crystal	symmetry	system	method	remark	electron effective mass [m₀]	experiment
SnSi₄Ge₅	I-4, no. 82	ε_[001] = +0.5%, uniaxial	GLLB-SC	-	0.27	-
MoW₃SSe₇	P3m1, no. 156	(0001)-plane biaxial strain: +1%	GFN1-xTB (tight binding)	-	0.69	-
ScKCs₂I₆	Fm-3m, no. 225	-	GGA-PBE	doubtful	2.09	-
Al₄P₃As	I-42m, no. 121	(001)-plane biaxial strain: -0.5%	LDA	-	0.31	-
NbTaNaKO₆	Pmmm, no. 47	(100)-plane biaxial strain: -1.6%	GGA-PBEsol	-	0.38	-
Rb2GeSe3	C2/m	-1.5% biaxial strain in the (001) plane	GGA-PBEsol	-	0.91	-
Ge5Si3	R3m	+0.75% uniaxial strain along [0001]	GFN1-xTB (tight binding)	doubtful: the gap is so narrow that the bands may be inverted	0.28	-
Zn₇S₆Se	Imm2, no. 44	-	GGA-PBEsol	-	0.16	-
MgGe2ZrO5	P3m1	-	r²SCAN+rVV10	-	0.68	-
Zr4S5Se3	Pm	-	GGA-PBE	-	0.57	-
fluorite TiO₂	-	-	GGA-PBE	-	0.75	TiO2 (anatase, I41/amd): electron mass = 1 m_e (approximate)
HfPbO₃	Amm2, no. 38	(100) biaxial strain, ε∥ = +2.4%, ε⊥ = 0	r²SCAN	-	0.36	-
SnGeSi₂O₈	Pm, no. 6	-	GGA-PBEsol	-	0.30	-
Tl3AsS3	R3m	-	WC	-	0.31	-
CuSbI₄	P2/m, no. 10	-	LDA	-	0.22	-
Sn₂CuSbCl₈	P4mm, no. 99	-	LDA	-	1.82	-
MoWCa₂O₈	C2, no. 5	(010)-plane biaxial strain: +1%	GLLB-SC	doubtful	7.02	-
Sc₂O₃	R3m, no. 160	[11-20] axis strained by +2.4%, remaining dimensions unchanged	r²SCAN	doubtful	0.89	-
SnO	-	two-dimensional structure	LDA (VWN)	-	0.91	-
ScKSTe	Pmm2, no. 25	-	revPBE	doubtful	4.87	-
LiAgF4	P21/c	+4.5% uniaxial strain along [100]	GGA-PBEsol	doubtful	3.49	-
Mo₄S₃Se₂Te₃	Pm, no. 6	(001)-plane biaxial strain: +3%	LDA	doubtful	0.61	-
PbMg₄SiO₈	F-43m, no. 216	(111) biaxial strain, ε∥ = +3%, ε⊥ = 0	GGA-PBE	-	0.24	-
Mg2GeSiO6	R3	-3.6% biaxial strain in the (0001) plane	r²SCAN+D3(BJ)	-	0.44	-